According to r2SCAN, tetragonal Li7Pb5 (P4/mmm) has an atomic volume of 21.1 Å3/atom. At the r2SCAN+rVV10 level, rhombohedral Cu2ZrBr6 (R-3) shows a mean conduction-band effective mass parallel to the layers of 1.34 m0. At the r2SCAN level, KTlSe (Pnma) shows a crystal density of 5.49 g/cm3, an E_compound − E_competing phases of 28 meV/atom and a cohesive energy of the solid of 2.69 eV/atom. According to r2SCAN, α-tin monosulfide (Pnma) has a CBM effective mass of 0.30 m0. When it is measured, the electron mass is 0.45 m_e (density-of-states, approximate). According to HSE06, of the electrons alone, at long wavelengths, LiMgBN2 (I-4m2) has a birefringence Δn of 0.232 and a real part of the refractive index of 1.712. According to r2SCAN, HgGaAsS (R3m) (gap: own, wavelength: 589, thickness: 500) has a theoretical absorption onset offset E_onset − Eg of 0.20 eV, a theoretical Kane energy at the minimum direct band gap of 6.47 eV, a spread of the absorption onset energy E_onset between polarisations of 0.46 eV, an α at λ = 589 nm of 12.17 per μm and a theoretical maximum solar cell efficiency for a film 500 nm thick of 8.4 %. According to r2SCAN+rVV10, GaOBr (Pmmn) has an atomic volume of 17.5 Å3/atom. According to r2SCAN+rVV10, Li2MoO3S (Pmn21) (remark: without LO-TO splitting) has a highest optical phonon frequency at Γ of 909 cm-1.